Computed values

Rh6GeAs3 (P-6m2) was studied in PBEsol, where its formation energy from the elements equals -0.47 eV/atom.

Within r2SCAN, against HSE06's band edges, a substitutional Li impurity at the Zn site (LiZn) in ordered Mg0.25Cd0.25Zn0.5S (I-4, #82) is found to have an acceptor level above the VBM of 0.50 eV and a depth of the deepest CTL from the closest band edge of 0.50 eV.

Within r2SCAN+rVV10, Ba12Mg2ZrAs8Se4 (P2, #3) is found to have a mean atomic volume of 34.1 Å3/atom.

Within r2SCAN, a neutral Cu vacancy in CuHgZn2InS5 (P1) is found to have a total magnetic moment change ΔM upon vacancy formation of 0.00 μ_B.

Within r2SCAN+rVV10, Na2H3IO6 (R3, #146) is found to have a G-modulus of 28 GPa and a Young's modulus (Y) of 71 GPa.

LaRu2Ge2 (I4/mmm, #139) was studied in r2SCAN, where its bulk modulus B0 equals 124 GPa.

Na3Bi2O6 (C2, #5) was studied in r2SCAN, where its bulk modulus B0 equals 53 GPa.

(CO2)(BCl3) (P63/mmc, #194) was studied in r2SCAN+rVV10, where its net spin moment equals 0.00 μB/atom.

A (110)-oriented surface of Co2FeSi (Cmcm, #63) was studied in r2SCAN, where its electron work function equals 4.50 eV.

Zr4TiZnSb2 (I4/mcm, #140) was studied in r2SCAN, where its mean atomic volume equals 20.5 Å3/atom.

A neutral S vacancy in Co8Mn7CrS16 (P-4) (S-rich) was studied in r2SCAN, where its formation enthalpy equals 4.06 eV.

Sr4RuO6 (R-3c, #167) was studied in r2SCANh, where its max. atomic moment equals 1.21 μ_B, its magnetic polarization J equals 0.00 T and its min(E_non-FM) − EFM equals -5 meV per magnetic atom.

Sc2HfGeSe6 (C2/m, #12) was studied in r2SCAN, where its density equals 5.41 g/cm3 and its cohesive energy (E_coh) equals 4.80 eV/atom.

HfP2S6 (R3) was studied in r2SCAN, where its G-modulus equals 10 GPa and its Young's modulus (Y) equals 25 GPa.

A (0001)-oriented surface of Y2CdGa3Ge (P-3m1, #164) was studied in PET-MAD, where its ΔE_ads of undissociated H2O (relaxed and computed with an ML potential) equals -0.48 eV.

The (0001) surface of Zr3Hg2N2 (R-3m) was studied in r2SCAN, where its H2O adsorption energy ΔE_ads in the molecular state from r2SCAN equals -0.25 eV.

LuY2CuO6 (P-1, #2) was studied in r2SCAN, where its G-modulus equals 72 GPa and its Young's modulus (Y) equals 189 GPa.

RbAcTe2 (R-3m, #166) was studied in HSE06, where its calculated smallest direct gap equals 3.02 eV and its density equals 5.37 g/cm3.

Zr4NbHgCdTlB8 (P3m1) was studied in PBEsol, where its net spin moment equals 0.00 μB/atom.

W15Ge (Pm-3m, #221) was studied in r2SCAN, where its density equals 18.60 g/cm3, its cohesive energy (E_coh) equals 7.63 eV/atom and its density of states at the Fermi level equals 0.381 per eV per atom.

The (100) surface of CsBH4 (F-43m) was studied in band alignment in G0W0 (on r2SCAN's bands), where its E_vac − E_VBM (G0W0, lowest-energy surface) equals 9.13 eV and its electron affinity χ of the lowest-energy surface from G_0W_0 equals 0.16 eV.

AlCl2 (Pnna, #52) was studied in HSE06, where its calculated smallest direct gap equals 4.39 eV.

TiMnSi4 (F222, #22) was studied in r2SCAN, where its net spin moment equals 0.00 μB/atom.

Within HSE06, as a correction to r2SCAN+rVV10, a (100)-oriented surface of NaTlBi2Ti2O8 (P21, #4) (against: CdTe) is found to have a HSE06 ionization potential of 4.71 eV and an electron affinity (EA) from the HSE06 hybrid functional of 1.50 eV.